DFT results

Q: What does PBEsol give for Mo-site W in tetragonal TiVMo2O10 (titanium vanadium molybdenum oxide) (P4) (1-in-4 replacement)?
A: The M_tot per cell is 1.996 Bohr magnetons and the maximum site-projected spin moment is 0.790 Bohr magnetons.

Q: What does AM05 give for Co-site Mn in cubic intermetallic TaCoCuAl (F-43m) (1-in-8 replacement) (remark: doubtful: the moment doesn't fit the electron count, so bands are partly filled on this k-mesh)?
A: The M_tot per cell is 1.269 Bohr magnetons and the maximum site-projected spin moment is 0.446 Bohr magnetons.

Q: What does LDA give for a neutral Zn vacancy (site 2 of 2) in MgZn3Si2O8 (C2) (28-atom cell)?
A: The M_tot per cell is 2 Bohr magnetons and the maximum site-projected spin moment is 0.291 Bohr magnetons.

Task: estimate the HSE06 result for a neutral Ca-on-Ba antisite in cubic Ba2CaFeO6 (barium calcium iron oxide) (Fm-3m) (calculated in a cell of 30 atoms).
Answer: M_tot per cell 12 Bohr magnetons and maximum site-projected spin moment 2.668 Bohr magnetons